Calculated properties

We ran r2SCAN+rVV10 with PBEsol's Born charges and ε∞ on perovskite-type BaTiO₃ in which tin replaces 4 of the titanium atoms in 8 formula units (one quasi-random cell, stress-free, space group Cc, pseudocubic axes a ≤ b ≤ c, single domain at 0 K and fixed strain) (remark: this method missed its lab check) and found that its lowest principal value of the static dielectric constant κ is 26.1, its intermediate principal static relative permittivity is 27.0 and its largest eigenvalue of the static dielectric tensor is 29.6.

We ran PBEsol on the perovskite polymorph of SrZrO₃ ((001) epilayer, biaxial strain -2%, SG P21/m, pseudocubic a ≤ b, single domain, T = 0 K, const. strain) (remark: not checked against measurements) and found that its lowest principal value of the static dielectric constant κ is 27.5, its intermediate principal static relative permittivity is 31.7 and its largest eigenvalue of the static dielectric tensor is 47.3.